Calculated properties

Within PBEsol ΔSCF on r2SCAN geometries, Ca on Al's site next to Y on Al's site in α-Al2O3 (R-3c) (charge -1, atom: Ca with 6 O at 2.06 to 2.34 Å, part of the defect) (remark: such values missed their lab check, which had only other elements) is found to have a core-level Ca 2p binding-energy shift (relative to Ca on Al's site at charge -1) of 0.06 eV.